1. monoclinic Dy₂Al₃Si₂ (space group C2/m): r²SCAN (remark: 4f moments left out) magnetic moment 0.00 μB per atom